Computed values

Task: estimate the r2SCAN result for ordered InP0.4Sb0.6 (#44) (remark: doubtful: the gap is so narrow that the bands may be crossed or inverted).
Answer: calculated direct gap Eg,dir 0.041 eV

Task: estimate the HSE06 result for Mg3Sn4GeO8 (#6) (at 3 GPa).
Answer: calculated direct gap Eg,dir 1.206 eV

Q: What does SOGGA11-X give for ordered GaSe0.75S0.25 (#186) (at 6 GPa)?
A: The calculated direct gap Eg,dir is 3.845 eV.

Q: What does HLE17 give for Rb2CuAuCl2Br4 (I4/mmm) (at 1.5 GPa)?
A: The calculated direct gap Eg,dir is 0.531 eV.

Q: What does HSE06@PBE give for BaSe2Mo2O11 (Cmc21) (+2.25% biaxial strain in the (010) plane, other dimensions held)?
A: The calculated direct gap Eg,dir is 4.261 eV.

Task: estimate the B1WC result for MgGe3S2Se2 (#166).
Answer: calculated direct gap Eg,dir 0.919 eV

Q: What does HSE06 give for ordered Cd0.4Zn0.6S0.2Te0.8 (#160) (+2.25% shear strain between [1-100] and [11-20])?
A: The calculated direct gap Eg,dir is 1.025 eV, the strain energy is 0.489 meV/atom and the σ_shear is 0.420 GPa.

Task: estimate the HSE06 result for ordered PbZnSe0.5Te1.5 (#115).
Answer: calculated direct gap Eg,dir 1.405 eV and median optical transition energy E_med 3.994 eV